Computed values

Ga₅InP₆ [P3m1] | PBEsol | elastic constant C13 36.24 GPa | elastic constant C33 181.1 GPa | elastic constant C44 38.42 GPa | Poisson's ratio (Hill) 0.254 | estimated Vickers hardness (empirical correlation) 7.176 GPa | isotropic aggregate V_P 5.791 km s⁻¹